When the Al(CH₃)₃Cl* fragmentation step giving Al(CH₃)₂Cl* + CH₃* on an Rh(111) slab is calculated with harmonic transition-state theory on RPBE//rev-vdW-DF2 (remark: a pose with a barely broken bond is lower; an earlier saddle may be higher), the log10(k1/s⁻¹), forward step, T = 200 °C is 12.0, the log10(k1/s⁻¹), forward step, T = 300 °C is 12.2 and the log10(k1/s⁻¹), forward step, T = 400 °C is 12.3.